When Ga2B3P5 (Cm, no. 8) is calculated with MN15-L, the median ħω of optical transitions is 5.762 eV.